Simulation summary

| formula | symmetry | method | enthalpy of formation [eV per atom] |
|---|---|---|---|
| MoTaTi | I4mm, no. 107 | r2SCAN | -0.1 |